- stannite CZTSe, Cr_{Cu} defect, 1 in 8: HSE06 (remark: doubtful: it includes the strain energy of another functional's geometry) ΔE_sub 0.35 eV
- Al1 Ga2 Ir3 (No. 123), Sn_{Ga} defect, 1 in 8: PET-MAD-S 1.6 (machine-learned potential) (remark: doubtful: it relaxed to a cell whose proportions differ from the given one's by over 8%) ΔE_sub 1.59 eV